formula	space group	theory	elastic constant C13 [GPa]	elastic constant C33 [GPa]	elastic constant C44 [GPa]	Poisson's ratio (Hill average)	longitudinal speed of sound in a polycrystal [km/s]	transverse speed of sound in a polycrystal [km/s]
RbZnCoH6	P312	LDA	20.74	65.60	10.45	0.317	4.367	2.263
Zr3Pt2NiGe3	P3m1, #156	PBEsol	102.8	262.6	66.47	0.306	5.109	2.700